Simulation summary

ωB97X-D3(BJ) predicts that the product complex for the gas-phase protonolysis reaction PtH3F3 + H2 → PtH4F2 + HF (triplet) has a d(Pt–F) for the bond broken by the reaction of 3.50 Å, a Pt–F Mayer BO (bond cleaved in the reaction) of 0.05, a H···H separation for the bond broken by the reaction of 3.25 Å, a Mayer bond order of the H-H bond cleaved in the reaction of 0.00, a d(Pt–H) for the bond formed by the reaction of 1.62 Å and a Mayer bond order for the platinum–hydrogen bond established in the course of the reaction of 0.74.